Simulation summary

According to SevenNet-l3i5 (machine-learned potential), Co2Ag2Cu (space group R3m) has a lowest optical phonon frequency at Γ (imaginary shown as negative) of 47.00 cm^-1. At the EAM (force field) level, NiAg2Cu4 (space group R3m) shows a lowest optical phonon frequency at Γ (imaginary shown as negative) of 37.41 cm^-1.